When C5H4N2O3S2 in P-1 ((001) biaxial strain, ε∥ = -3.6%, ε⊥ = 0) is calculated with r2SCAN, the hole effective mass (harmonic mean over directions) is 1.670 m_e.

When C6H12N2PdS4 in P-1 (-2% isotropic strain within the (100) plane) is calculated with r2SCAN+D3(BJ) (remark: doubtful), the electron band mass is 6.03 m_e.

We ran r2SCAN on CsUO3Br in P2_1/m (+2% uniaxial deformation along [010]) and found that its total (electronic + ionic) dielectric constant is 10.

When a sheet of InSe (+1.6% uniaxial strain along a shortest lattice vector) is calculated with GLLB-SC (remark: doubtful), the hole effective mass (harmonic mean over directions) is 4.362 m_e.

When downeyite (SeO2) (sheared by +6.75% between the [110] and [001] axes) is calculated with SevenNet-0+D3(BJ) (machine-learned potential), the energy difference ΔE with respect to the unstrained lattice is 0.280 meV per atom and the shear component of the stress tensor is 0.195 GPa.

When Ni2Se in Cmcm (-1% uniaxial strain along [001]) is calculated with optB88-vdW, the mean density of states in a window of roughly ±0.2 eV centred on EF is 1.102 states/eV per atom.

We ran PBEsol on LaMnPtGe2 in I-4m2 ((001) biaxial strain, ε∥ = -3%, ε⊥ = 0) and found that its mean nearest-neighbour (NN) spacing is 2.598 Å, its shortest bond length from Mn to its first coordination sphere is 2.459 Å and its distance from Mn to its farthest first-shell neighbor is 2.459 Å.

We ran AM05 on L1₁-ordered PtCu (-1.5% uniaxial deformation along [11-20]) and found that its mean density of states in a window of roughly ±0.2 eV centred on EF is 0.433 states/eV per atom and its average electron speed at the Fermi level is 7.324 10⁵ m/s.

We ran HSE06+D3(BJ) on ZrTi2SnS8 in P2 and found that its computed lowest direct bandgap is 1.057 eV.

When Sc3Ru2Ga in P4/mmm is calculated with MACE-MPA-0 (machine-learned potential), the bulk modulus K is 109 GPa.

When AgNCO in P2_1/m (pressurized to 4.5 GPa) is calculated with GW (G0W0 from PBE), the computed energy gap is 4.8 eV.

We ran HSE06 on In6AlPSb6 in Imm2 (remark: doubtful: the gap is so narrow that the bands may be inverted) and found that its electron band mass is 0.03 m_e.

When TaNb3Pt8 in Immm is calculated with TM (remark: doubtful: it includes the strain energy of another functional's geometry), the formation enthalpy is -0.7 eV/atom.

We ran r2SCAN+D3(BJ) on WMoAs2Br2 in P3m1 (+1% isotropic strain within the (0001) plane) and found that its hole effective mass (harmonic mean over directions) is 7.768 m_e.

We ran HSE06 on Sc4In3N7 in I4mm and found that its formation enthalpy is -1.1 eV/atom.

When RbYO2 in R-3m (sheared by +1.12% between the [11-20] and [1-100] axes) is calculated with PBEsol, the energy difference ΔE with respect to the unstrained lattice is 0.457 meV per atom and the shear component of the stress tensor is 0.774 GPa.

We ran r2SCAN on SiGeO4 in I-4 (sheared by +1.8% between the [100] and [001] axes) and found that its electron band mass is 0.54 m_e.

We ran N12 on Cd3MnS2Se2 in R-3m (remark: doubtful) and found that its mean density of states in a window of roughly ±0.2 eV centred on EF is 0.203 states/eV per atom.

When La2Pd2In in P4/mbm is calculated with PBEsol (remark: doubtful), the mean density of states in a window of roughly ±0.2 eV centred on EF is 0.574 states/eV per atom.

We ran sX-LDA on Hg2Cd3S4Se in I-4m2 (cell parameters taken from Hg2Mg3S4Se) and found that its computed lowest direct bandgap is 1.088 eV.

When A15 Nb3Au (-1.5% isotropic strain within the (111) plane) is calculated with r2SCAN, the mean density of states in a window of roughly ±0.2 eV centred on EF is 1.364 states/eV per atom, the energy difference ΔE with respect to the unstrained lattice is 4.489 meV per atom and the mean in-plane stress σ∥ (positive = tensile) is -2.980 GPa.

We ran r2SCAN on La2Al in Pnma and found that its D_calc is 5.486 g/cm3, its mean nearest-neighbour (NN) spacing is 3.213 Å, its unit-cell parameter a is 6.880 Å, its lattice constant b is 5.383 Å, its lattice parameter c is 9.964 Å and its average Al-site bond length (7 nearest neighbors) is 3.269 Å.

We ran vdW-DF-C09 on CaAg2Si2 in I4/mmm (-2.4% isotropic strain within the (100) plane) and found that its mean density of states in a window of roughly ±0.2 eV centred on EF is 0.273 states/eV per atom, its energy difference ΔE with respect to the unstrained lattice is 12.42 meV per atom and its mean in-plane stress σ∥ (positive = tensile) is -4.564 GPa.

We ran PBEsol on CsScTe2 in P6_3/mmc and found that its lowest zone-center optical phonon frequency (negative if imaginary) is 31.87 cm⁻¹.